Computed values

When free carriers (electrons) in Ca2Zn2As3 in C2/m, #12 is calculated with HSE06 + SOC, the Seebeck coefficient at 900 K (doping 1e+18 per cm³) is -307 μV/K, the Seebeck coefficient at 900 K (doping 1e+19 per cm³) is -394 μV/K, the Seebeck coefficient at 900 K (doping 1e+20 per cm³) is -209 μV/K and the Seebeck coefficient at 900 K (doping 1e+21 per cm³) is -57 μV/K. We ran r2SCAN+rVV10 on AgCuHgSnTe4 in I-4, #82 and found that its mean phonon frequency (Ag) is 82 cm-1, its mean phonon frequency (Cu) is 128 cm-1, its mean phonon frequency (Hg) is 57 cm-1, its mean phonon frequency (Sn) is 126 cm-1 and its mean phonon frequency (Te) is 110 cm-1. When Tl2CuAsO4 in P2_1, #4 is calculated with r²SCAN, the electron Frohlich coupling is 3.36, the electron polaron binding is 85 meV, the electron polaron mass is 1.8 m_e, the hole Frohlich coupling is 7.72 and the mean longitudinal polar phonon is 24 meV. We ran r²SCAN on lithiowodginite (LiTa3O8) and found that its percent change of axes for 1 percent of volume (a) is 0.32, its percent change of axes for 1 percent of volume (b) is 0.39 and its percent change of axes for 1 percent of volume (c) is 0.30. When ScSbO4 in Cmmm, #65 is calculated with r²SCAN, the rms displacement along one axis at 0 K (Sc) is 0.040 Å, the rms displacement along one axis at 0 K (Sb) is 0.028 Å and the rms displacement along one axis at 0 K (O) is 0.053 Å. When free carriers (electrons) in hafnium trisulfide (HfS3) in Cmcm, #63 is calculated with HSE06 + SOC, the Seebeck coefficient at 300 K (doping 1e+18 per cm³) is -505 μV/K, the Seebeck coefficient at 300 K (doping 1e+19 per cm³) is -308 μV/K, the Seebeck coefficient at 300 K (doping 1e+20 per cm³) is -127 μV/K and the Seebeck coefficient at 300 K (doping 1e+21 per cm³) is -32 μV/K. We ran r²SCAN on Cu2B2Se3S in C2, #5 and found that its elastic constant (C44) is 72.3 GPa, its elastic constant (C55) is 47.3 GPa, its elastic constant (C66) is 78.8 GPa, its elastic constant (C15) is -18.9 GPa, its elastic constant (C25) is 3.7 GPa and its elastic constant (C35) is 12.8 GPa. We ran r2SCAN+U on Zn3CoAl8O16 in P-4m2 and found that its rms displacement at 298 K (Zn, c) is 0.064 Å, its rms displacement at 298 K (Zn, perpendicular to c) is 0.064 Å, its rms displacement at 298 K (Co, c) is 0.062 Å, its rms displacement at 298 K (Co, perpendicular to c) is 0.062 Å, its rms displacement at 298 K (Al, c) is 0.058 Å and its rms displacement at 298 K (Al, perpendicular to c) is 0.057 Å.